Simulation summary

With PBEsol ΔSCF on HSE06 geometries, we obtain for a Si atom (bonded to 4 Si at 2.31 to 2.36 Å; 2.4 Å from the defect's centre; 4.8 Å into the Si from the interface) at a Si vacancy (charge +1; spin moment 1 μB; 3.4 Å into the Si from the interface) in a stack of SiO2 on Si(001) (model 3) (remark: atoms' shifts narrowly missed their lab check; one small model of the interface; the mean of any spin-split line; atoms move off their sites; the defect has rebonded away from its first site; the frozen core made Si's shifts 12% too large in test molecules) a core-level Si 2p binding-energy shift (relative to the mean line inside the Si without the defect) of 0.06 eV.
Calculations on a Si atom (bonded to 4 C at 1.86 to 1.89 Å; 2.6 Å from the defect's centre; 4.7 Å into the 4H-SiC from the interface) at interstitial H (charge +1; 2.9 Å into the 4H-SiC from the interface) in a stack of SiO$_{2}$/4H-SiC(1$\bar{1}$00) with r²SCAN ΔSCF on HSE06 geometries (remark: atoms' shifts narrowly missed their lab check; one small model of the interface; the frozen core made Si's shifts 12% too large in test molecules) yield a core-level Si 2p binding-energy shift (relative to the mean line inside the 4H-SiC without the defect) of 0.42 eV.